compound  space group  theory  result
Ba2Ca3Al5Sn  #187  DFT-r2SCAN  states at the Fermi level 0.26 per eV per atom
CaPd2Si  #62  DFT-r2SCAN  elastic constant (C11) 148 GPa; elastic constant (C12) 95.4 GPa; elastic constant (C13) 77.0 GPa; elastic constant (C22) 205 GPa; elastic constant (C23) 75.7 GPa; elastic constant (C33) 151 GPa
K3PaNp2O9  #164  DFT-r2SCAN  distance to the next valence band of its spin 0.54 eV
Sc4Co3Ni  #123  DFT-r2SCAN  quadrupole coupling size (Ni) 3.46 MHz; highest NQR line (Ni) 1.73 MHz
Ag2ZrF6  #15  DFT-r2SCAN  nearest neighbours (Zr–F) 2.06 Å; nearest neighbours (Ag–F) 2.41 Å
La2Ir3ZnAl4  #115  DFT-r2SCAN  width of hyperbolic range 0.00 eV; mean interband ε2 from 800 to 2500 nm 34
Sr2Au4Al3Sn  P-4m2  DFT-r2SCAN  resistivity times mean free path along worst axis 73.5 ×10⁻¹⁶ Ω m²
RbTlRhF6  #149  DFT-r2SCAN  hole mass (in the ab plane) 17 m_e
Tl2Mn3S6  #12  DFT-HSE06  theoretical band gap 0.00 eV
C26H26Br2N4O2  P-1  r²SCAN+rVV10  field gradient Vzz (O) -15.3 ×10²¹ V/m²; field gradient's asymmetry (O) 0.10; quadrupole coupling size (O) 9.48 MHz; highest NQR line (O) 2.84 MHz; field gradient Vzz (Br) 72.2 ×10²¹ V/m²; field gradient's asymmetry (Br) 0.19
RbSbO2  #15  DFT-r2SCAN  mean electron mass 0.94 m_e
K2BaPb3O8  #160  DFT-HSE06  theoretical least direct gap 2.22 eV; theoretical band gap with spin-orbit coupling 2.22 eV; theoretical least direct gap with spin-orbit coupling 2.22 eV
YAl3C3  #194  DFT-r2SCAN  electrons per atom (filled shells, Y 4d) 1.9; electrons per atom (filled shells, Al 3p) 1.5; electrons per atom (filled shells, C 2p) 3.8; band centre from the valence band top (filled shells, C 2p) -2.90 eV
Sr3Pt4Ge2  #12  DFT-r2SCAN  unscreened plasma energy of free electrons 3.20 eV; least unscreened plasma energy over polarisations 1.43 eV; lowest plasmon 12.19 eV; sunlight absorbed by an opaque piece 49 %; daylight through a 10 nm film 38 %; width of hyperbolic range 0.14 eV
LaTa2Al4  #139  DFT-r2SCAN  mean Bader basin volume (La) 21.4 Å³; mean Bader basin volume (Ta) 21.1 Å³; mean Bader basin volume (Al) 17.9 Å³
La6YAl  #123  DFT-r2SCAN  electrons per atom (filled shells, Al 3p) 2.0; band centre from the Fermi level (filled shells, Al 3p) -1.22 eV